r2SCAN+rVV10 run on clean GaN(10-10), with one Mg atom in the nearest like top site that isn't bonded to the site, reaction Ga(CH3)3(g) → Ga(CH3)2* + CH3* (dissociative adsorption; Ga(CH3)2 goes to the N atom and CH3 to the Ga atom) at two bonded surface atoms (bare Ga and bare N), 1.32 nm² cell finished: transition-state interatomic distance of the Ga–N bond made in the reaction = 2.04 Å, transition-state interatomic distance of the C–Ga bond made in the reaction = 2.78 Å, TS bond length of the Ga–C bond that is cleaved = 2.10 Å, lower bound on the imaginary mode frequency at the first-order saddle point = 57 cm-1